Q: What does r2SCAN+rVV10 give for Tl$_3$AsSe$_4$ (Pnma)?
A: The EFG tensor eigenvalue V$_{zz}$ for As is -1.06 ×10²¹ V/m², the As quadrupolar asymmetry parameter η$_Q$ is 0.49, the absolute value of the nuclear quadrupole coupling constant of arsenic is 7.98 MHz and the maximum arsenic nuclear quadrupole resonance (NQR) frequency is 4.15 MHz.